DFT results

According to rVV10, monoclinic C8H18N2O4 (C2/m) (under 4.5 GPa) (remark: without LO-TO splitting) has a highest optical phonon frequency at Γ of 3100 cm⁻¹. According to PET-OMat-S (machine-learned potential), monoclinic Mo2TiWO8 (Cm) (remark: without LO-TO splitting) has a highest optical phonon frequency at Γ of 834 cm⁻¹.